formula, symmetry, theory, DOS near EF (about ±0.2 eV) [states/eV per atom]
monoclinic Ge2PdPt3Si2, Pm, r2SCAN, 0.240